Simulation summary

compound  space group  method  main EELS peak energy (TDDFT) [eV]
alpha-B  R-3m  time-dependent r2SCAN  25.2
orthorhombic Cu1 Pr2 Rh2  Cmce  time-dependent r2SCAN  30.7
Cu2MgSiTe3S  Cm  time-dependent r2SCAN  16.2
Pt  -  time-dependent r2SCAN  34.2